compound	case	functional	remark	total electron ionization (EI) cross-section maximum [Å²]
gaseous Zn(allyl)	name: (allyl)zinc	binary-encounter-Bethe (BEB) theory on Hartree-Fock orbitals with an ωB97M-V threshold	this method missed its lab check	11.0
gaseous GaH2(AsH3)	name: (arsine)dihydridogallium	binary-encounter-Bethe (BEB) theory on Hartree-Fock orbitals with an ωB97M-V threshold	this method missed its lab check	9.38